Calculated properties

formula; symmetry; system; theory; remark; result; observed
Li6ZnO4; P42/nmc; +1% biaxial strain in the (001) plane; rigid-ion Morse (force field); -; lowest optical phonon at the zone centre (negative if imaginary) 150.2 cm⁻¹; -
Fe7Co3Pd3Ni; P4mm; -; MACE-MPA-0 (machine-learned potential); -; lowest optical phonon at the zone centre (negative if imaginary) 49.17 cm⁻¹; -
otavite (CdCO3); R-3c; -; PBEsol+D3(BJ)-ATM; -; "lowest optical phonon at the zone centre (negative if imaginary) 86.12 cm⁻¹; mean electronic relative permittivity 3.424; long-wavelength refractive index (mean over directions) 1.851; birefringence (extraordinary less ordinary index) -0.255"; refractive index = 1.612 (otavite, calcite type, at 589 nm, along c)
Ca2CuO2Br2; -; nanosheet, +2.4% biaxial strain in its plane; DFT-r2SCAN; -; lowest optical phonon at the zone centre (negative if imaginary) 53.08 cm⁻¹; -
CuPt-ordered In2PAs; R3m; +1.5% biaxial strain in the (0001) plane; PET-OMAD-S+D3(BJ) (machine-learned potential); -; lowest optical phonon at the zone centre (negative if imaginary) 44.56 cm⁻¹; -
TaNbCN; P3m1; -3.6% biaxial strain in the (10-10) plane; DFT-r2SCAN; -; lowest optical phonon at the zone centre (negative if imaginary) 109.7 cm⁻¹; -
ZnO; -; -1.2% uniaxial strain along [0001]; DFT (LDA); -; lowest optical phonon at the zone centre (negative if imaginary) 91.14 cm⁻¹; -
SiGe; P3m1; -1% biaxial strain in the (10-10) plane; PET-MAD-S 1.6 (machine-learned potential); -; lowest optical phonon at the zone centre (negative if imaginary) 65.02 cm⁻¹; -
WO3; Pm-3m; -1% biaxial strain in the (001) plane; DFT-PBEsol; doubtful; lowest optical phonon at the zone centre (negative if imaginary) -324.7 cm⁻¹; -
Mo6RuNi; Pm-3; -; PET-OMat-S (machine-learned potential); -; lowest optical phonon at the zone centre (negative if imaginary) 129.3 cm⁻¹; -
Cd3SnSe3Te; P3m1; on the lattice of Cd3ZnSe3Te; DFT-PBEsol; -; lowest optical phonon at the zone centre (negative if imaginary) -34.65 cm⁻¹; -
alpha-Co; P63/mmc; +2.4% biaxial strain in the (0001) plane; DFT-PBEsol; -; lowest optical phonon at the zone centre (negative if imaginary) 157.7 cm⁻¹; -